O interstitial near the amorphous Al₂O₃/amorphous InGaZnO₄ interface, 1.5 Å into the amorphous InGaZnO4 from interface 1, bonded to 1 O at charge +2, bonded to 1 Al + 1 Ga at charge -2
functional: HISS
remark: one site in one model; includes a wider rearrangement of the stack; the defect moves or rebonds away from this site; not converged with the cell's size; its depth differs with its charge; the same calculation in HSE06 missed its lab check
U_eff = E(q+1) + E(q−1) − 2E(q) at q = -1: -2.89 eV

perovskite cell of 8 SrTiO₃ units with 4 of its strontium atoms replaced by calcium, one quasi-random cell, (001) film clamped to the lattice of SrRuO3, space group Pm, pseudocubic axes a ≤ b, single domain at 0 K and fixed strain
functional: DFT (PBEsol)
remark: the same calculation in r2SCAN+rVV10 missed its lab check; the perovskite cell's tilts and polarity may come from its cation order; for one orientation of the dopants; the cell is polar, so this may be a frozen ferroelectric's response; omits the quantum motion that keeps real SrTiO3 non-polar
out-of-plane dielectric constant between fields of ±1 MV/cm: 95.6
electric-field-induced polarisation normal to the film plane at 1 MV/cm: 8.38 μC cm⁻²
stored energy density U (E = 1 MV/cm, out of plane): 4.16 J/cm³

amorphous 1:1:4 indium-gallium-zinc oxide, Zn atom (with a share of the trapped electrons; neighbours O at 2.03, 2.03 and 2.04 Å; nearest metal Zn at 2.67 Å; 1.66 Å from the defect) at an O vacancy holding one H (charge -1; as H on metal; the missing O was bonded to 1 Ga and 2 Zn; nearest metals Zn at 1.6 Å, Zn at 1.7 Å, Zn at 2.1 Å, Zn at 2.2 Å and Zn at 3.3 Å)
functional: LAK ΔSCF on r²SCAN geometries
remark: not checked against measurements; a learned potential made the glass; it may ionize in a larger cell; metals trap two of the electrons, and in HSE06 such forms are almost never as stable as charge +1; includes a lasting rearrangement of the glass; without the cell's charged background, about 0.2 eV higher per unit of positive charge
Zn 2p core-level shift (CLS) from the mean Zn binding energy in the pristine film: -0.03 eV

gaseous InCpCl2⁺, doublet, rearranged, cation of: dichloro(cyclopentadienyl)indium
functional: ωB97X-D3(BJ)
shortest indium–carbon distance: 2.286 angstrom
shortest indium–chlorine distance: 2.251 angstrom

gaseous TaF(OH)⁻, triplet, anion of: fluoro(hydroxo)tantalum
functional: ωB97M-V//ωB97X-D3(BJ)
remark: the singlet is spin-contaminated, so the true gap is probably about twice this; a ground state's spin is unsure
electronic energy difference (singlet minus triplet): 0.33 eV

clean NiSi(010) facet (space group No. 62 in the Pnma setting, shortest lattice vector b), reaction MoCl5 → MoCl4* + Cl* at a full inhibitor layer of aniline (bound by aniline → C6H6N* + H*; 2.7 per nm²), less one molecule per cell,, 1.13 nm² cell
functional: optB88-vdW//r²SCAN+rVV10
remark: not checked against measurements; other bonds change too; the slab has a lower form
E(adsorbed products) − E(separated reactants): -3.36 eV

NiAl(110) with 6.5 chlorine atoms per square nanometre on the terrace, etch step *NiCl + *Cl → NiCl2(g) (the Ni is an adatom, and takes Cl from the terrace), 0.92 nm² cell
functional: RPBE//r²SCAN+rVV10
remark: not checked against measurements; a structure isn't fully relaxed
reaction energy with the adsorbed products as the final state: -0.08 eV
reaction energy, final state the adsorbed product in its most stable form found: -0.11 eV

gaseous HfCp(NH2), name: amido(cyclopentadienyl)hafnium
functional: ωB97M-V without VV10//ωB97X-D3(BJ)
remark: spin-contaminated
dipole moment μ: 0.54 D